BaSr2MgSi2O8 (P-3m1), Ga substituting for Si, 1 in 6; DFT (PBEsol); net spin moment of the cell 0.996 μB; largest spin moment on one atom 0.211 μB
β-Mn₃Al₉Si, substitutional Mo on the Mn site, substituted fraction x = 1/6; DFT (r2SCAN) (remark: doubtful: the moment doesn't fit the electron count, so bands are partly filled on this k-mesh); net spin moment of the cell 9.273 μB; largest spin moment on one atom 2.155 μB
Ge₂Bi₂Te₅ (R3m, rhombohedral), substitutional Al on the Ge site (site 2 of 2), substituted fraction x = 1/8; DFT (r2SCAN); net spin moment of the cell 0.967 μB; largest spin moment on one atom 0.166 μB
CaMg₆ZnO₈ (P4/mmm, tetragonal), neutral missing Mg atom (site 3 of 3), 32 atoms/cell; DD-RSH-CAM (remark: doubtful); net spin moment of the cell 2 μB
InAl3P2As2 (P-4m2), Si substituting for Al (next to 2 As and 2 P), 1 in 12; DFT (PBEsol) (remark: doubtful); net spin moment of the cell 0.322 μB; largest spin moment on one atom 0.040 μB
NaIBr₂ (P6₃/mmc, hexagonal), substitutional Te on the Br site, substituted fraction x = 1/16; EV93; net spin moment of the cell 1.009 μB; largest spin moment on one atom 0.321 μB
cubic CaSiO₃ perovskite, substitutional Fe on the Si site, substituted fraction x = 1/8; r2SCAN+rVV10; net spin moment of the cell 4.003 μB; largest spin moment on one atom 3.456 μB
In₃Al₅PAs₇ (Cm, monoclinic), neutral antisite Al on the As sublattice (site 7 of 7), 48 atoms/cell; DFT (r2SCAN) (remark: doubtful: the moment doesn't fit the electron count, so bands are partly filled on this k-mesh); net spin moment of the cell 1.778 μB; largest spin moment on one atom 0.320 μB
Te4O9 (R-3), Pt substituting for Te (6-fold site), 1 in 8; rev-vdW-DF2; net spin moment of the cell 1.999 μB; largest spin moment on one atom 0.528 μB
Cu6MnWSe8 (P-4m2), P substituting for Se (next to 3 Cu and 1 Mn), 1 in 16; DFT (r2SCAN); net spin moment of the cell 5 μB; largest spin moment on one atom 3.552 μB
HgGa₂Se₃Te (P1, triclinic), substitutional Ag on the Hg site, substituted fraction x = 1/5; WC (remark: doubtful: the moment doesn't fit the electron count, so bands are partly filled on this k-mesh); net spin moment of the cell 0.565 μB; largest spin moment on one atom 0.167 μB
half-Heusler TiPtGe, substitutional Co on the Ti site, substituted fraction x = 1/8; MGGAC; net spin moment of the cell 4.993 μB; largest spin moment on one atom 2.519 μB
AgMnInTe₃ (P1, triclinic), neutral missing Ag atom, 36 atoms/cell; DFT (LDA) (remark: doubtful); net spin moment of the cell 0.036 μB; largest spin moment on one atom 4.603 μB
trirutile Ta₂VO₆, substitutional Ti on the Ta site, substituted fraction x = 1/8; DFT (PBEsol) (remark: not the ground state); net spin moment of the cell 11 μB; largest spin moment on one atom 1.839 μB
Mg₂MnSe₃ (Cm, monoclinic), neutral missing Mn atom, 30 atoms/cell; BLYP (remark: not the ground state); net spin moment of the cell 18 μB; largest spin moment on one atom 4.459 μB
LiNbO₃ (Pm, monoclinic), substitutional Hf on the Nb site, substituted fraction x = 1/6; DFT (r2SCAN); net spin moment of the cell 1 μB; largest spin moment on one atom 0.661 μB
Rb₂K₂HgP₂ (R3̄m, rhombohedral), substitutional Al on the Hg site, substituted fraction x = 1/4; hybrid DFT (HSE06) (remark: doubtful); net spin moment of the cell 1 μB
Mg2GeO4 (Fd-3m), P substituting for Ge, 1 in 8; DFT (PBEsol) (remark: doubtful); net spin moment of the cell 0.266 μB; largest spin moment on one atom 0.007 μB
wolframite-type NiWO₄, substitutional Sb on the W site, substituted fraction x = 1/4; DFT (PBEsol) (remark: not the ground state); net spin moment of the cell 7 μB; largest spin moment on one atom 1.493 μB
HfTi₂GeO₈ (Cm, monoclinic), substitutional In on the Ti site (5-fold site), substituted fraction x = 1/6; vdW-DF-C09; net spin moment of the cell 1 μB; largest spin moment on one atom 0.788 μB
WTi₂SiC₄ (P3m1, trigonal), substitutional Cr on the W site, substituted fraction x = 1/4; r2SCAN+rVV10; net spin moment of the cell 2.037 μB; largest spin moment on one atom 1.825 μB
Na₂MnSnSe₄ (I4̄, tetragonal), neutral missing Na atom (site 2 of 2), 32 atoms/cell; DFT (r2SCAN) (remark: doubtful); net spin moment of the cell 0.242 μB; largest spin moment on one atom 4.323 μB
Al₄CO₄ (Cmc2₁, orthorhombic), substitutional Pb on the Al site (site 3 of 3), doped with 12.5% lead; DFT (r2SCAN); net spin moment of the cell 1 μB; largest spin moment on one atom 0.381 μB
NaLiSiH₆ (P312, trigonal), neutral antisite Na on the Si sublattice, 72 atoms/cell; DFT (r2SCAN) (remark: doubtful: the moment doesn't fit the electron count, so bands are partly filled on this k-mesh); net spin moment of the cell 0.556 μB; largest spin moment on one atom 0.050 μB